Computed values

the Boltzmann equation for a metal (r²SCAN, scaled by Ziman's formula, with PBEsol's spin-orbit correction) predicts that MgPd2Pt5 (I4/mmm) has a phonon-limited resistivity at 77 K by Ziman's formula in r2SCAN, with any correction for spin-orbit coupling of 4.23 μΩ cm.